With PBEsol on HSE06 geometries, we obtain for a Cr atom occupying a Si lattice site in 3C-SiC (F4̄3m) (3C polytype, charge 0, spin 1, about Td symmetry, nucleus: Si with 4 C at 1.89 Å, 5.34 Å from the atom with the most spin, mean of 12 alike) (remark: the isotropic part lacks core polarization) a ²⁹Si Fermi contact term of -0.64 MHz and an axial component b of the ²⁹Si hyperfine tensor (A∥ = a + 2b) of -0.09 MHz.